DFT results

Compound  System  Functional  Remark  min E$_{seg}$ vs. substitutional solute in bulk Al$_3$Sc (E$_{seg}$ < 0: segregation favored) [eV]
tungsten substituted for scandium at the symmetrical Σ11 (113)[1$\bar{1}$0] tilt boundary in Al$_3$Sc with the L1_2 structure  A = 1.11 nm² per solute  DFT (r2SCAN)  not checked against measurements  -0.88